[HSE06 hybrid DFT] corundum (aluminum(III) oxide), ruthenium dopant on an aluminum site, charge -2, spin 1/2, about C1 symmetry, nucleus: O with 3 Al at 1.75 to 1.90 Å and 1 Ru at 2.30 Å, 2.3 Å from the atom with the most spin (remark: this charge is never the stable one): ¹⁷O A-tensor eigenvalue of smallest magnitude = -83.5 MHz, principal component of A(¹⁷O) with the second-largest magnitude = -83.6 MHz, largest-magnitude principal value of the ¹⁷O hyperfine tensor = -123 MHz, core-polarization contribution to the ¹⁷O isotropic hyperfine coupling constant = 9.40 MHz
[HSE06 hybrid DFT] polar orthorhombic hafnium(IV) oxide (space group #29), lanthanum dopant on a hafnium site, charge +2, spin 3/2, about C1 symmetry, nucleus: O with 2 Hf at 2.01 to 2.12 Å, 1 O at 2.29 Å and 1 La at 2.48 Å, 2.29 Å from the atom with the most spin (remark: a lower, rearranged state exists; the ground state is unsure; the defect's images may have set the spin's place; the electron may be partly the host's own): ¹⁷O A-tensor eigenvalue of smallest magnitude = 3.68 MHz, principal component of A(¹⁷O) with the second-largest magnitude = 4.35 MHz, largest-magnitude principal value of the ¹⁷O hyperfine tensor = -53.7 MHz, core-polarization contribution to the ¹⁷O isotropic hyperfine coupling constant = 16.6 MHz